Crystal	Space group	Theory	Result
LiCrP2S7	C2	r2SCAN+rVV10	VB1–VB2 splitting in the spin channel of the VBM 0.06 eV
KCuScS3	P21/m	r2SCAN	band center ε_3p − EF of occupied S states -2.25 eV
TiNiRuAl	F-43m	r2SCAN	total magnetic moment per atom 0.20 μB/atom
Y6AuTe3Se2	C2/m	r2SCAN+rVV10	4d-projected local density of states at the Fermi level per eV per yttrium atom 0.47; 5d-projected local density of states at the Fermi level per eV per gold atom 0.076; 5s-projected local density of states at the Fermi level per eV per tellurium atom 0.005; 5p-projected local density of states at the Fermi level per eV per tellurium atom 0.072; 4p-projected local density of states at the Fermi level per eV per selenium atom 0.045
MgPdZn11	C2/m	r2SCAN	reflectivity (450 nm) 75 %; reflectivity (550 nm) 75 %; reflectivity (633 nm) 76 %; reflectivity (650 nm) 77 %
Li5AlS4	P21/m	r2SCAN shifted to the HSE06 gap	589 nm refractive index for polarization 3° off the c-axis 2.07; refractive index along the b axis at 589 nm 2.07; refractive index n for 589 nm light polarised nearly normal to the b–c plane 2.11
Pd2Ag3Au	Cmmm	r2SCAN	ε2^inter(0.5 eV) 61; ε2^inter(0.75 eV) 19; ε2^inter(1 eV) 12; ε2^inter(1.25 eV) 15; ε2^inter(1.5 eV) 15; ε2^inter(2 eV) 14
Ca6Ag2P	P21/c	r2SCAN	formation enthalpy -0.46 eV/atom
AuInSb2	P2/m	r2SCAN+rVV10	mean Bader effective charge QB of Au -0.67 e; mean Bader effective charge QB of In 0.51 e; mean Bader effective charge QB of Sb 0.08 e
Ce2ONSe	P3m1	r2SCAN	formation enthalpy -2.61 eV/atom
C12H25NO13	P1	r2SCAN+rVV10 shifted to the HSE06 gap	589 nm refractive index for polarization 28° off the c-axis 1.57; n(589 nm) at 34° from the b axis 1.59; refractive index along the a axis at 589 nm 1.61
GdSi3N5	P212121	r2SCAN	mean atoms-in-molecules (AIM) basin volume for Gd 15.9 Å^3; mean atoms-in-molecules (AIM) basin volume for Si 3.1 Å^3; mean atoms-in-molecules (AIM) basin volume for N 15.5 Å^3